## Al4 As4 B1 Sb1 in I-4m2, +1.5% shear strain between [100] and [001]
DFT-r2SCAN results
lowest optical phonon at the zone centre (negative if imaginary): 61.66 cm⁻¹

## Cs2 F4 Sr1 in I4/mmm, -0.5% biaxial strain in the (001) plane
HISS+SOC results
calculated smallest direct gap: 8.708 eV
energy relative to the unstrained cell: 0.267 meV/atom
mean in-plane stress, positive in tension: -0.360 GPa

## Al3 Bi2 In1 P2 in Amm2
PET-OMat-S (machine-learned potential) results
bulk modulus: 50 GPa

## MgCdSn2P2As2 in P1
DFT (LDA) results
formation energy: -0.2 eV per atom

## Ir1 Rb1 S2 in R-3m
CAM-B3LYP results
calculated band gap: 5.3 eV

## Ge2 Pb1 Sn1 Te6 in P312
rVV10 results
remark: without LO-TO splitting
highest zone-center phonon: 244 cm⁻¹

## IrPtCu2Al4 in P3m1
r2SCAN+SOC results
calculated band gap: 0.0 eV

## Ge2 Sn1 Ta1 in Pmc2_1
AM05 results
volume: 22 Å³ per atom